First-principles data

isolated W adatom on the bare TiC(100) surface | r2SCAN+rVV10 | nearest C neighbor distance at the minimum-energy binding site 1.93 Å | adatom height at the lowest-energy site, relative to the outermost atom of the clean surface 1.61 Å | Bader charge at the preferred adsorption site 0.62 e | abs(μ_spin) on the adatom (Hirshfeld, lowest site) 0.00 μ_B